[one-shot HSE06 on r2SCAN+rVV10 orbitals and geometries] substrate-free HfO₂ film 12 cation layers thick, cut parallel to the (011) plane of the non-polar Pbcn crystal, 4.9 x 5.7 x 5.2 Å reference cell for hkl, uncovered surfaces (remark: this method missed its lab check; the k-mesh can miss a band edge): mean bulk-based ionization potential (IP) of the top and bottom surfaces = 8.76 eV
[HSE06 on r2SCAN+rVV10 geometries] a free-standing (001) film of 4 cation layers cut from polar orthorhombic (Pca21) ZrO2, polar axis c, 1×2 cell, with 1 × (O²⁻ added on the positive face and O²⁻ taken off on the negative face) per 53 Å² cell (remark: this method missed its lab check; it may have no barrier to the lower form; only metastable; the k-mesh can miss a band edge): ionisation energy I from bulk Ev at the surface with positive bound charge = 7.78 eV, E_vac − E_VBM(bulk) at the negative polar surface = 8.67 eV
[one-shot HSE06 on r2SCAN+rVV10 orbitals and geometries] free-standing Hf₀.₅Zr₀.₅O₂ slab (parent phase: polar orthorhombic Pca21, orientation: (110), cation layers: 8), both faces modified, each with 2 × (2 F replacing one O) per 37 Å² cell, Hf and Zr occupying alternate planes, polar along c (remark: this method missed its lab check; the k-mesh can miss a band edge): mean bulk-based ionization potential (IP) of the top and bottom surfaces = 10.40 eV